First-principles data

A (103) slab of Ba2Cu3O4Cl2 (I4/mmm) (terminated by a half-occupied layer of Cu over O2Cl) was studied in r2SCAN, where its isotropic surface stress f (tensile positive) equals 0.1 N/m.
A sulfur vacancy in 2H-MoS2 (P6_3/mmc) was studied in DD-RSH-CAM, where its emission bandwidth at 300 K for hole capture by a center of charge -1 equals 0.18 eV.
A silicon vacancy in BaCuSi2P3 (P2_1/m) was studied in HSE06 (remark: further charges may be stable), where its (2+/0) CTL above the VBM equals 0.26 eV and its (2+/0) CTL below the CBM equals 0.87 eV.
Within r2SCAN with HSE06 band edges, a lithium vacancy in Li2W2O7 (P-1) (atomic position 2i: 0.31, 0.24, 0.4) is found to have a 300 K emission peak width (FWHM) for capture of a CBM electron by the 0 charge state of 0.71 eV.
Within r2SCAN+rVV10, CrSbS4 (C2/m) is found to have an E_exfol of 17.2 meV/Å², an E_exfol/atom of 62 meV/atom and an E_exf (lower-energy stacking) of 17.6 meV/Å².
Within r2SCAN on a learned potential's paths, migration of the yttrium vacancy in pyrochlore Y2Ti2O7 (ion charge: 3, path: the easiest) is found to have a migration energy ΔEm of 2.29 eV.
Beryllium replacing gallium adjacent to silicon replacing gallium in β-Ga2O3 (C2/m) was studied in r2SCAN, where its pair binding energy for (Be_Ga–Si_Ga)[+] from Be_Ga[0] + Si_Ga[+] (> 0 is attractive) equals 0.02 eV and its pair binding energy for (Be_Ga–Si_Ga)[0] from Be_Ga[-] + Si_Ga[+] (> 0 is attractive) equals 0.36 eV.
Fluorine replacing selenium in chalcopyrite CuBSe2 (at the defect's most favorable μ limit) was studied in r2SCAN with HSE06 band edges, where its defect formation enthalpy with the Fermi energy at midgap equals 2.13 eV.
A (010) slab of ScRhO3 (P2_1/c) (terminated by a half-occupied layer of O over Sc2O2, from the bulk band edges) was studied in r2SCAN, where its electron affinity equals 3.74 eV.
An antimony vacancy in Ca2AuSb (Fm-3m) was studied in DD-RSH-CAM, where its (+/0) CTL above the VBM equals 0.18 eV and its (+/0) CTL below the CBM equals 0.00 eV.
An excess electron self-trapped as a small polaron in MgCdSe2 (P-4m2) was studied in r2SCAN+rVV10 (remark: no self-trapped carrier was found), where its energy gain of the trapped state over the delocalized state equals 0.00 eV.
Within r2SCAN, a (010) slab of double perovskite Sr2GdRuO6 (terminated by O over O and Sr) is found to have a specific surface energy of 1.24 J/m^2.